monoclinic Na$_{2}$Sb$_{2}$TeSe$_{3}$ [Pm, No. 6], (001) biaxial strain, ε$_{∥}$ = -3%, ε$_{⊥}$ = 0 by GGA-PBEsol -> energy relative to the unstrained cell 16.75 meV/atom, mean in-plane stress, positive in tension -3.377 GPa
orthorhombic Pt$_{3}$GeSi [Cmcm, No. 63], (001) in-plane biaxial strain of -3% by MACE-MPA-0 (machine-learned potential) -> energy relative to the unstrained cell 18.68 meV/atom, mean in-plane stress, positive in tension -5.999 GPa